Q: What does r2SCAN meta-GGA give for Ca3AuSn3 (C2/m)?
A: The D(E_F) is 0.24 per eV per atom.

Task: estimate the r2SCAN meta-GGA result for MnCuAl2 (P4/mmm).
Answer: D(E_F) 0.30 per eV per atom

Task: estimate the r2SCAN+rVV10 result for La3RuTe2 (lanthanum ruthenium telluride) (No. 139).
Answer: D(E_F) 0.44 per eV per atom

Task: estimate the r2SCAN meta-GGA result for CuGa5 intermetallic (No. 11).
Answer: D(E_F) 0.30 per eV per atom

Q: What does r2SCAN meta-GGA give for Y2CuAu4Ga3 (P-4m2)?
A: The D(E_F) is 0.50 per eV per atom.

Q: What does r2SCAN meta-GGA give for Mo2ThSi2C (No. 123)?
A: The D(E_F) is 0.41 per eV per atom.

Task: estimate the r2SCAN meta-GGA result for Y6Ni2Sb (Immm).
Answer: D(E_F) 0.83 per eV per atom

Task: estimate the r2SCAN meta-GGA result for Zr2IrCu intermetallic (No. 26).
Answer: D(E_F) 0.67 per eV per atom

Q: What does r2SCAN meta-GGA give for Ca7Mg (Fm-3m)?
A: The D(E_F) is 1.16 per eV per atom.

Q: What does r2SCAN meta-GGA give for FeNi intermetallic (No. 12)?
A: The D(E_F) is 0.62 per eV per atom.

Q: What does r2SCAN meta-GGA give for ScB9N (No. 166)?
A: The D(E_F) is 0.085 per eV per atom.

Q: What does r2SCAN meta-GGA give for Co2SiP (P21/c)?
A: The D(E_F) is 0.17 per eV per atom.

Task: estimate the r2SCAN meta-GGA result for CuCr4Se8 (F-43m).
Answer: D(E_F) 0.42 per eV per atom

Task: estimate the r2SCAN meta-GGA result for La2MgIr3Ge4 (lanthanum magnesium iridium germanide) (No. 115).
Answer: D(E_F) 0.55 per eV per atom

Task: estimate the r2SCAN+rVV10 result for SrFeP (P4/nmm).
Answer: D(E_F) 0.46 per eV per atom

Task: estimate the r2SCAN meta-GGA result for Y2Rh7P4 (yttrium rhodium phosphide) (No. 31).
Answer: D(E_F) 0.49 per eV per atom